Simulation summary

Compound  Case  Functional  Result
antimony tritelluride  PKA on the Sb sublattice, tetradymite structure, recoiling atom with 6 Te bonds, 140-atom supercell, 0 K, at the r2SCAN+rVV10 lattice, PKA moving along [-0.49 -0.51 1 -0.26], 24° from the nearest bond, trajectory line 1.3 Å from the Te atom 2.9 Å ahead, single trajectory, PKA energy 13.1 eV  r²SCAN molecular dynamics  PKA displacement magnitude Δr(t = 7.67 fs) 0.35 Å; PKA displacement magnitude Δr(t = 10.16 fs) 0.46 Å; PKA displacement magnitude Δr(t = 15.21 fs) 0.68 Å; PKA displacement magnitude Δr(t = 23.13 fs) 1.02 Å; PKA displacement magnitude Δr(t = 35.79 fs) 1.44 Å; PKA displacement magnitude Δr(t = 52.66 fs) 1.78 Å
molybdenum(IV) sulfide  PKA on the S sublattice, 2H polytype, 3-fold Mo-coordinated, 150-atom supercell at 0 K, r2SCAN+rVV10 lattice constants, recoil along [-0.18 -0.82 1 0.12], 50° from the nearest bond direction, impact parameter 0.8 Å to the Mo atom 3.9 Å ahead, single trajectory at a 24.8 eV recoil  r²SCAN molecular dynamics  PKA displacement magnitude Δr(t = 441.32 fs) 4.90 Å; PKA displacement magnitude Δr(t = 662.51 fs) 3.78 Å